Computed values

Within PBEsol, a Hg-on-In substitution (Hg_{In}) (next to 5 In and 6 Pd) in PdIn in C2/m (site fraction 1/15) is found to have a mean density of states in a window of roughly ±0.4 eV centred on E_F of 0.372 states/eV per atom.

Within mBEEF, Ti2NiAl in P4/mmm is found to have a mean density of states in a window of roughly ±0.4 eV centred on E_F of 1.030 states/eV per atom.

A La-on-Ca substitution (La_{Ca}) in infinite-layer CaCuO2 (site fraction 1/8) was studied in vdW-DF3-opt2, where its mean density of states in a window of roughly ±0.4 eV centred on E_F equals 0.163 states/eV per atom.

Within PBEsol, a Ti-on-Zr substitution (Ti_{Zr}) in Zr2Al3 in Fdd2 (site fraction 1/12) is found to have a mean density of states in a window of roughly ±0.4 eV centred on E_F of 0.595 states/eV per atom.

Within r²SCAN+SOC, an As-on-Sn substitution (As_{Sn}) in Nb6FeSn2 in P31m (site fraction 1/6) is found to have a mean density of states in a window of roughly ±0.4 eV centred on E_F of 0.661 states/eV per atom.

Y3PSb2 in Fmmm was studied in PBEsol, where its mean density of states in a window of roughly ±0.4 eV centred on E_F equals 0.144 states/eV per atom, its G_VRH equals 42.62 GPa, its isotropic Young's modulus in the Voigt–Reuss–Hill (VRH) scheme equals 106.7 GPa, its Poisson's ratio (Voigt–Reuss–Hill average) equals 0.252, its polycrystalline longitudinal sound velocity equals 4.759 km/s and its shear sound speed (polycrystalline) equals 2.740 km/s.

A W-on-Au substitution (W_{Au}) in B11 TiAu in P4/nmm (site fraction 1/16) was studied in r²SCAN+SOC, where its mean density of states in a window of roughly ±0.4 eV centred on E_F equals 0.637 states/eV per atom.

Ta substituting for Nb in Nb2VAu in P4/mmm (25% Ta) was studied in MS-PBEl, where its mean density of states in a window of roughly ±0.4 eV centred on E_F equals 0.929 states/eV per atom.

Within HSE06, a neutral Sb-on-Ti antisite (Sb_{Ti}) in TiNi9Sb2 in P4/mmm (48-atom simulation cell) is found to have a mean density of states in a window of roughly ±0.4 eV centred on E_F of 0.439 states/eV per atom.

Within HSEsol, a Cu-on-Rh substitution (Cu_{Rh}) in Sr2Rh2Ga3 in C2/m (site fraction 1/8) (remark: doubtful: the cells may differ in a second way, such as a distortion that only some of them made, so their differences needn't come from the stated change) is found to have a mean density of states in a window of roughly ±0.4 eV centred on E_F of 0.324 states/eV per atom.

A neutral V-on-Nb antisite in VTa3NbC5 in R3m (40-atom cell) was studied in HSE06, where its mean density of states in a window of roughly ±0.4 eV centred on E_F equals 0.307 states/eV per atom.

Within AM05, PdSe2 in Pa-3 is found to have a mean density of states in a window of roughly ±0.4 eV centred on E_F of 0.556 states/eV per atom.

Nb3AgHg in Fmm2 was studied in LDA, where its mean density of states in a window of roughly ±0.4 eV centred on E_F equals 0.627 states/eV per atom.

Within r2SCAN, a Mg-on-Mn substitution (Mg_{Mn}) in L10 PtMn (site fraction 1/16) is found to have a mean density of states in a window of roughly ±0.4 eV centred on E_F of 0.333 states/eV per atom, a spin polarisation near the Fermi level of -0.42 %, a total magnetization of the cell of 4.608 μB and a largest atomic spin magnetic moment of 4.143 μB.

Within rMS-RPBEl, PtNb2Se6 in C2/m is found to have a mean density of states in a window of roughly ±0.4 eV centred on E_F of 0.199 states/eV per atom.

A neutral Cr self-interstitial (Cr_{i}) in CrPd5P in P4/mmm (28-atom simulation cell) was studied in HISS, where its mean density of states in a window of roughly ±0.4 eV centred on E_F equals 0.228 states/eV per atom, its spin polarisation near the Fermi level equals 32.42 %, its total magnetization of the cell equals 19.43 μB and its largest atomic spin magnetic moment equals 3.607 μB.

Within PBEsol, a neutral Sn-site vacancy (V_{Sn}) in SrAu2ZnSn in I-4m2 (25-atom simulation cell) is found to have a mean density of states in a window of roughly ±0.4 eV centred on E_F of 0.458 states/eV per atom.

Within WC, MgIn8 in I4/mmm (remark: doubtful) is found to have a mean density of states in a window of roughly ±0.4 eV centred on E_F of 0.460 states/eV per atom.

Within rVV10, a neutral H vacancy in AuTeH in P-1 (36-atom cell) is found to have a mean density of states in a window of roughly ±0.4 eV centred on E_F of 0.182 states/eV per atom.

CaFeIrP2 in I-4m2 was studied in LDA, where its mean density of states in a window of roughly ±0.4 eV centred on E_F equals 0.491 states/eV per atom.

Within r²SCAN+rVV10, a Ge-on-Ni substitution (Ge_{Ni}) (site 1 of 2) in T′-La438 (site fraction 1/6) is found to have a mean density of states in a window of roughly ±0.4 eV centred on E_F of 0.122 states/eV per atom, a spin polarisation near the Fermi level of 6.75 %, a total magnetization of the cell of 3.48 μB and a largest atomic spin magnetic moment of 1.024 μB.

Ge substituting for P in BaGaP2O8 in C2/m (1 in 6) was studied in r2SCAN, where its mean density of states in a window of roughly ±0.4 eV centred on E_F equals 0.752 states/eV per atom.

A neutral Al self-interstitial (Al_{i}) in MgPtAl in Pnma (24-atom simulation cell) was studied in PBEsol, where its mean density of states in a window of roughly ±0.4 eV centred on E_F equals 0.322 states/eV per atom.

Within r2SCAN, a neutral Te vacancy (2-fold site) in Pt3Te8 in R-3 (33-atom cell) is found to have a mean density of states in a window of roughly ±0.4 eV centred on E_F of 0.461 states/eV per atom.

CrN (chromium nitride) in I4/m was studied in PBEsol, where its mean density of states in a window of roughly ±0.4 eV centred on E_F equals 0.714 states/eV per atom.

FeZn2 in I41/amd was studied in WC, where its mean density of states in a window of roughly ±0.4 eV centred on E_F equals 0.567 states/eV per atom, its spin polarisation near the Fermi level equals -44.59 % and its largest atomic spin magnetic moment equals 2.283 μB.

An As-on-Se substitution (As_{Se}) (site 3 of 6) in NbWMoSe6 in Cm (site fraction 1/18) was studied in r²SCAN+SOC, where its mean density of states in a window of roughly ±0.4 eV centred on E_F equals 0.381 states/eV per atom.

Ni substituting for Cu in Zr2CuTe4 in I41/amd (1 in 4) was studied in SG4, where its mean density of states in a window of roughly ±0.4 eV centred on E_F equals 0.476 states/eV per atom.

Within MS1, Rh4Sn3As in Pm is found to have a mean density of states in a window of roughly ±0.4 eV centred on E_F of 0.421 states/eV per atom.

Within rev-vdW-DF2, a neutral Ir-site vacancy (V_{Ir}) (site 2 of 2) in Ir3Pt in I4/mmm (32-atom simulation cell) is found to have a mean density of states in a window of roughly ±0.4 eV centred on E_F of 1.129 states/eV per atom.

A neutral In-on-Nb antisite (In_{Nb}) in NbFe2In in Fm-3m (32-atom simulation cell) was studied in OFR2, where its mean density of states in a window of roughly ±0.4 eV centred on E_F equals 0.756 states/eV per atom.

La3Y3PSb5 in P1 was studied in LAK, where its mean density of states in a window of roughly ±0.4 eV centred on E_F equals 0.122 states/eV per atom.